formula  symmetry  case  functional  remark  result
an O vacancy with added F near the interface of amorphous HfO2 on amorphous Al2O3  -  0.9 Å into the amorphous HfO2 from interface 1  HISS  one site in one model; shallow levels aren't counted  stable charge state across the a-HfO2 band gap 1 e
amorphous indium zinc oxide with an atomic In:Zn ratio of 1:2  -  hydroxyl's O at interstitial H (charge +1)  HSE06 on r²SCAN geometries  such values missed their lab check; a learned potential made the glass; some sites aren't minima in HSE06; some sites include a lasting rearrangement of the glass  mean absolute ¹⁷O NQCC (C_Q) for the 9 sites with a first coordination shell of 1 In and 2 Zn 5.35 MHz; mean absolute value of C_Q(O-17) over the 6 sites bonded to 3 Zn 4.28 MHz
a single Ta adatom at a close-packed step of Ir(100)  -  -  r²SCAN+rVV10  this method missed its lab check on barriers  upper-terrace surface diffusion activation energy, hop mechanism 1.565 eV; step-edge diffusion barrier (hopping along the step's foot) 1.047 eV; E_a for step descent by hopping (initial state at the upper step edge) 2.287 eV; Ehrlich-Schwoebel (ES) barrier, hopping mechanism, as descent saddle minus terrace saddle 1.005 eV; step-descent barrier by exchange, from the upper step edge 1.288 eV; Ehrlich–Schwoebel barrier for exchange (step-descent saddle energy minus terrace saddle energy) 0.006 eV
thermal atomic layer deposition of MoSi2 on the Si-terminated (10-11) surface of hexagonal MoSi2 using Mo(PF3)6 followed by SiH4  -  doses: 10 Pa for 2 s then 100 Pa for 10 s, with 5 s purges  a mean-field microkinetic model on RPBE//rev-vdW-DF2 (worse than guessing on published processes)  this model missed its lab check; no growth of MoSi2; that may be false, as this functional puts deposition too far uphill  net areal density of Mo atoms added per cycle at 100 °C 0.00 atoms/nm²; net areal density of Si atoms added per cycle at 100 °C 0.00 atoms/nm²; net areal density of Mo atoms added per cycle at 200 °C 0.00 atoms/nm²; net areal density of Si atoms added per cycle at 200 °C 0.00 atoms/nm²; net areal density of Mo atoms added per cycle at 300 °C 0.00 atoms/nm²; net areal density of Si atoms added per cycle at 300 °C 0.00 atoms/nm²
Pt  Fm-3m  substitutional Zn (Pt site) at the 1/2⟨110⟩ dislocation of edge character, slip vector 1/2⟨110⟩ on (111), line sense along ⟨112⟩, one defect per 9.6 Å of dislocation length  PBEsol  -  nearest-neighbor distance of Zn at the dislocation core 2.57 Å; net charge of Zn at the dislocation core from Löwdin population analysis 1.00 e; core-centre distance of the minimum-energy site 1.4 Å; excess Voronoi volume of the lowest-energy site, evaluated in the undecorated dislocation core 8.3 %
zincblende GaAs  -  As_Ga–Va_Ga complex, charge 0, spin 1/2, about C1 symmetry, nucleus: As with 4 As at 2.48 Å, part of the defect, 4.67 Å from the atom with the most spin  DD-PBE0 on HSE06 geometries  probably depends on the cell's size  ⁷⁵As nuclear quadrupole coupling constant -47.0 MHz; site spin magnetisation (Voronoi-cell integration) 0.000 electrons
low-density amorphous InGaZnO4 (4.75 g/cm³)  -  In atom (neighbours O at 2.10, 2.20, 2.21 and 2.22 Å; nearest metal Ga at 3.07 Å; 3.54 Å from the defect) with the most spin in its sphere at interstitial H (charge 0; as a hydroxyl; nearest metals Ga at 2.4 Å, Zn at 2.6 Å, In at 2.7 Å, Ga at 3.2 Å and Zn at 3.2 Å)  HSE06 on r²SCAN geometries  a learned potential made the glass; it may ionize in a larger cell  local s spin magnetization inside the PAW sphere 0.228 electrons; p-orbital spin population in the atom's PAW sphere 0.090 electrons; on-site d spin population (PAW sphere) 0.001 electrons
ligand-exchange pathway from ScBr3 + Ga(CH3)3 to Sc(CH3)Br2 + Ga(CH3)2Br in the gas phase  -  -  ωB97X-D3(BJ)  -  distance between the newly bonded Sc and C atoms in the first product 2.13 Å; Mayer bond order of the new Sc-C bond in the first product 1.09; first product's Hirshfeld charge on scandium 0.67 e; r_Ga–Br (new bond in product 2) 2.31 Å; second-product Mayer bond order for the newly created Ga–Br bond 1.02; Ga Hirshfeld charge (product 2) 0.50 e
reaction SiHCl3* → SiHCl2* + Cl* on Si-terminated C54-TiSi2(111) precovered with 3.9 (Cp) per nm²  -  in-plane cell area 1.82 nm²  rev-vdW-DF2  this method missed its lab check on clean surfaces' barriers; the layer has a lower arrangement that the search missed  activation energy from the adsorbed reactant 1.89 eV; E_TS − E(gas-phase reactant) 1.51 eV
non-crystalline In–Ga–Zn oxide with [In]:[Ga]:[Zn] = 1:1:2  -  Zn atom (bonded to 4 O; 3.67 Å from the defect) at an O vacancy (charge +2; the missing O was bonded to 1 Ga and 3 Zn; nearest metals Zn at 1.7 Å, Zn at 2.4 Å, Ga at 2.4 Å, Zn at 3.0 Å and Ga at 3.3 Å)  HSE06 on r²SCAN geometries  such values missed their lab check; a learned potential made the glass; includes a lasting rearrangement of the glass  ⁶⁷Zn quadrupolar coupling constant C_Q -20.1 MHz
zircon-type HfSiO4  -  Al_Si–Va_O complex, lowest-energy configuration for each charge state  HSE06  the supercell may bias an open shell's anisotropy; not checked against measurements  Fermi level above E_V at which the stable charge state changes between +1 and 0, for a hydrostatic volume change of -1.5% 3.919 eV; Fermi level above E_V at which the stable charge state changes between +1 and 0, for a hydrostatic volume change of +1.5% 3.996 eV; thermodynamic transition level ε(+1/0) relative to the valence band maximum under -2% biaxial strain in the (001) plane 3.849 eV; thermodynamic transition level ε(+1/0) relative to the valence band maximum under +2% biaxial strain in the (001) plane 4.050 eV; ε(+1/0) − E_VBM for the lowest-energy orientation under [100] uniaxial stress at -1% strain 3.999 eV; ε(+1/0) − E_VBM for the lowest-energy orientation under [100] uniaxial stress at +1% strain 4.050 eV
SiO2 (amorphous, dried, strained and exposed Si, free OH: 1.4/nm²)  -  surface O atom (bonded to 2 Si, and to Ta of the adsorbate; 0.3 Å below the adsorbate-free surface's top heavy atom) beside intact adsorbed Ta(NMe2)5, surface coverage 0.69 nm⁻²  HSE06 ΔSCF on r²SCAN+rVV10 geometries  its lab check passed, but had no case like this; one small patch, and a learned potential made the glass; the surface is metastable, as it has a lower form; at best metastable, as a reacted form is lower  O 1s core-level binding energy (CLBE, from the surface's pre-adsorption vacuum level, aligned to one measured peak) 537.44 eV; O 1s chemical shift referenced to the substrate's own O 1s line -0.72 eV
short-circuited TiN(111)/HfO2(001)/TiN(111) capacitor with a polar Pca2_1 film and Ti-terminated electrodes  -  8 cation planes thick, rock-salt TiN strained to fit the film, abrupt single-domain model, polarization counted from cubic fluorite, with 1/2 O removed and 1/2 N added for each outermost cation at its top interface, at the top electrode  PBEsol on r²SCAN+rVV10 geometries  the same calculation in r2SCAN+rVV10 missed its lab check; a band edge is near the Fermi level in r2SCAN+rVV10, so carriers may spill into the film; electrons in the film probably pin an interface's barrier; includes any change in the interface's bonding  ΔΦ_B for electrons (P away from electrode − P toward electrode) 1.08 eV
polar orthorhombic Hf0.5Zr0.5O2 (space group 29) with cation-site Be at 3.12% and compensating O vacancies on 1.56% of the O sublattice  -  biaxially strained (-2%) (001) film, single Zr16Hf15BeO63 SQS, coherent polarization reversal through the tetragonal structure  r²SCAN+rVV10  not checked against measurements  ferroelectric switching energy barrier 43.6 meV per formula unit; ΔE between final and initial polarization states, E_final − E_initial, with dopants kept on their original sites 17.1 meV per formula unit; P_sp (half the switching charge along c) 50.6 μC/cm2
Ge dangling bond backed by Si_2Ge, with added F, in the interface region of SiO2 on a strain-relaxed Si0.5Ge0.5(001) substrate  -  at a depth of 0.5 Å in the Si0.5Ge0.5 from interface 2  HSE06  one site in one model; the site was built around H, so may be tight; a lower structure may be missing; not checked against measurements  binding energy of F referenced to interstitial F (8.8 Å into Si0.5Ge0.5), Fermi energy at the VBM of Si0.5Ge0.5, positive = bound 1.69 eV; energy to release F into an interstitial site 8.8 Å into Si0.5Ge0.5, Fermi level mid-gap in Si0.5Ge0.5 1.83 eV; binding energy (positive if bound) relative to interstitial F 8.8 Å into the Si0.5Ge0.5, Fermi level at the CBM of Si0.5Ge0.5 0.95 eV
Zn2SnO4 (P4122) with In on 6.25% of the Zn sites (1.5×10²¹ cm⁻³)  -  periodic array of neutral dopants, site beside 6 O, at the undoped r2SCAN lattice, site symmetry 2, no spin-orbit coupling  r2SCAN  not checked against measurements; another form is close in energy, and other methods may prefer it  number of delocalised electrons contributed per dopant 1
one magnesium atom on free-standing monolayer 1H-MoTe2 with oxygen in place of one tellurium of the upper face  -  -  r²SCAN+rVV10  not checked against measurements  E_a for penetration of the sheet from above, from the landing site 2.69 eV; bottom-to-top penetration barrier (E_b) from the as-landed adsorbed state 1.66 eV
RhCl(CO)2* → RhCl(CO)* + CO* step on a mixed Al/Rh-terminated RhAl(110) slab carrying 5.9 co-adsorbed Cl per nm²  -  in-plane cell area 1.01 nm²  harmonic transition-state theory on optB88-vdW//rev-vdW-DF2  the same calculation in rev-vdW-DF2 missed its lab check on clean surfaces' barriers; an adsorbed state may be short-lived; may be too fast, as any rise to the separated fragments isn't counted  log10 k_f(200 °C) in s⁻¹ 4.5; log10 k_f(300 °C) in s⁻¹ 5.8; log10 k_f(400 °C) in s⁻¹ 6.7
baddeleyite-type HfO2  -  Nb_Hf–Si_Hf complex, overall spin moment 1 μB when the defect charge is 0, 2 μB when it is -1, metastable arrangement when it is 0  HSE06  such barriers missed their lab check, and real ones can be far lower  classical thermal barrier for electron capture from the 1D configuration-coordinate model, starting charge state 0 0.08 eV; nonradiative electron capture barrier in the Marcus approximation, charge state 0 before capture 0.07 eV
amorphous gallium zinc oxide with an atomic Ga:Zn ratio of 1:1  -  14 O atoms (those within 4 Å of the defect) at an O vacancy holding one H (charge -1; as H on metal; the missing O was bonded to 1 Ga and 3 Zn; nearest metals Zn at 1.7 Å, Zn at 1.9 Å, Ga at 2.2 Å, Zn at 2.6 Å and Ga at 3.2 Å)  r2SCAN  not checked against measurements; a learned potential made the glass; metals trap two of the electrons; without the cell's charged background, about 0.2 eV higher per unit of positive charge  mean initial-state chemical shift in O 1s binding energy with respect to the same sites in the defect-free host -0.25 eV
(V_O + Cl) near the interface of amorphous Al2O3 with overlying orthorhombic Hf0.5Zr0.5O2(100)  -  0.0 Å into the a-Al2O3 from interface 1  HISS  one site in one model; one charge is only metastable; the same calculation in HSE06 missed its lab check  (-2/-3) charge transition level above the VBM of orthorhombic Hf0.5Zr0.5O2 6.67 eV
gaseous YCp3  -  name: tris(cyclopentadienyl)yttrium  G0W0@ωB97X-D3(BJ)//ωB97X-D3(BJ)  not checked against measurements  BE of occupied level 13 (levels counted from the highest, degeneracies grouped) 22.1 eV; BE of occupied level 14 (levels counted from the highest, degeneracies grouped) 26.4 eV; BE of occupied level 15 (levels counted from the highest, degeneracies grouped) 31.5 eV
single interstitial Ru atom in a-GeO2  -  energetically preferred site of each cell, arithmetic mean over cells  PBEsol on r²SCAN geometries  not checked against measurements; a learned potential made the glass  transition level (3+/+) above E_v 0.76 eV; donor level (+/0) above E_v 2.28 eV; acceptor level (0/−) above E_v 2.78 eV
polar orthorhombic (Pca21) HfO2 with N on 1.56% of the anion sites and H on 1.56% of the anion sites  -  stress-free, Hf32O62NH cell, uniform polarization reversal with the polar and spacer layers swapping roles  r²SCAN+rVV10  not checked against measurements  ΔE between final and initial polarization states, E_final − E_initial, with dopants kept on their original sites 17.6 meV per formula unit; P_sp (half the switching charge along c) 53.8 μC/cm2
free-standing Hf0.5Zr0.5O2 slab (parent phase: tetragonal P42/nmc, orientation: (100), cation layers: 7)  -  pristine surface, alternating planes of hafnium and zirconium, indexed using lattice parameters 3.6, 3.6 and 5.2 Å  LDA on r²SCAN+rVV10 geometries  not checked against measurements; it may have no barrier to the lower form; only metastable  γ_surf (mean of both faces) 1.85 J/m²
hydroxylated Y2O3(111) surface of the bixbyite phase, with 3.1 bridging OH per nm²  -  reaction O-H* + O-Y(MeCp)2* → (O)2Y(MeCp)* + MeCpH (later ligand exchange; following O-H* + Y(MeCp)3 → O-Y(MeCp)2* + MeCpH; the grafted Y is bonded to one O and one OH of the surface), in-plane supercell area of 1.94 nm²  RPBE//r²SCAN+rVV10  r2SCAN+rVV10 missed its lab check on barriers  reverse activation energy relative to the adsorbed products 0.31 eV
HfN  Fm-3m  interstitial Pd diffusion  r2SCAN  not checked against measurements  migration barrier in all three dimensions 1.20 eV; dissolution energy of Pd at the rate-limiting saddle point (reference: bulk palladium) 9.83 eV; ΔE (true interstitial − most stable form, on a host atom's site) 1.13 eV; migration barrier for purely interstitial diffusion, without occupying a host lattice site 0.07 eV
Zn_Ta substitutional defect in amorphous Cu50Ta50  -  averaged over the different sites  r2SCAN  not checked against measurements; a learned potential made the glass; only 2 sites gave a value; sites were chosen for an easy hop of the host's atom  defect-pair binding energy with a neighbouring V_Ta (positive: attractive, negative: repulsive) -0.04 eV; E_m (hop into adjacent Ta vacancy) 0.23 eV
antiferrodistortive SrTiO3  -  Cd_Ti, spin-polarized, total moment 0 μB at charge state 0 and 1 μB at charge state -1  DD-r²SCAN  one charge is never the lowest (negative U); depends on the cell's size; may include a distortion of the host itself  acceptor level (0/−) above E_v 1.28 eV; acceptor level (0/−) below E_c 2.48 eV
rutile SnO2  P42/mnm  Ga on Sn's site next to N on O's site, charge -1, spin 1/2, about C2v symmetry, nucleus: Ga with 5 O at 1.98 to 2.04 Å and 1 N at 2.03 Å, part of the defect, 2.03 Å from the atom with the most spin  DD-PBE0 on HSE06 geometries  -  site spin magnetisation (Voronoi-cell integration) -0.006 electrons
Ru(acac)3 adsorbed on Al-terminated RuAl(100) precovered with 4.3 C2H5 per nm²  -  1.61 nm² cell, acac: acetylacetonate  RPBE//rev-vdW-DF2  the same calculation in rev-vdW-DF2 missed its lab check on clean surfaces  surface binding energy of the adsorbate, E_b (negative if bound) 4.38 eV; change in adsorption energy relative to the clean surface (positive = weaker binding) 5.25 eV
non-crystalline In–Ga–Zn oxide with [In]:[Ga]:[Zn] = 3:1:1  -  O atom (bonded to 4 In at 2.10 to 2.29 Å), pristine, quenched model 6  r²SCAN with semicore states  such values missed their lab check; a learned potential made the glass  ¹⁷O QCC (C_Q) 2.25 MHz